Calculated properties

| compound | space group | functional | remark | result |
|---|---|---|---|---|
| C5Si4Sn | P3m1, #156 | GGA-PBEsol | - | hole effective mass (harmonic mean over directions) 0.598 m₀ |
| O6Ti2Zr | C222, #21 | GGA-PBE | without LO-TO splitting | highest-frequency Γ mode without LO–TO splitting 938 cm-1 |